Calculated properties

## YBiFe2O6 in R3, at 300 K
r2SCAN+U results
cubic-to-harmonic force ratio in percent at classical thermal displacements: 15
percentage share of four-phonon interactions in the scattering of heat-conducting phonons: 7
off-diagonal contribution to lattice thermal conductivity in percent: 14

## defect chalcopyrite zinc aluminum selenide, electrons as charge carriers
HSE06+SOC results
thermoelectric power (TEP) at 900 K with doping of 1e+18 per cubic centimetre: -463 uV/K
thermoelectric power (TEP) at 900 K with doping of 1e+19 per cubic centimetre: -273 uV/K
thermoelectric power (TEP) at 900 K with doping of 1e+20 per cubic centimetre: -144 uV/K

## half-Heusler HoPdBi, electrons as charge carriers
HSE06 results
thermoelectric power (TEP) at 900 K with doping of 1e+18 per cubic centimetre: 27 uV/K
thermoelectric power (TEP) at 900 K with doping of 1e+19 per cubic centimetre: -39 uV/K
thermoelectric power (TEP) at 900 K with doping of 1e+20 per cubic centimetre: -254 uV/K
thermoelectric power (TEP) at 900 K with doping of 1e+21 per cubic centimetre: -122 uV/K

## monoclinic CsPbVO4 in P21/m
r²SCAN results
max. phonon frequency: 910 cm⁻¹
highest LO phonon frequency at Γ: 910 cm⁻¹

## hexagonal AgAuGa2O4 in P-6m2
r²SCAN results
average volume per atom: 12 Å3/atom

## rhombohedral SrMn(SeO4)2 in R-3
r2SCAN+U results
remark: without LO-TO splitting
maximum zone-center phonon frequency (no LO-TO splitting): 895 cm⁻¹

## monoclinic GeNb2O6 in C2/c
r²SCAN results
remark: has imaginary modes
frequency of the most unstable phonon mode: -116 cm⁻¹
max. phonon frequency: 933 cm⁻¹
highest LO phonon frequency at Γ: 928 cm⁻¹

## monoclinic N2TeS2 in C2/m
HSE06 results
ε_inf: 8.55
index of refraction: 2.92
birefringence Δn: 1.666
normal-incidence reflectivity from ε∞: 0.241
electronic polarizability: 20.1 Å³ per formula unit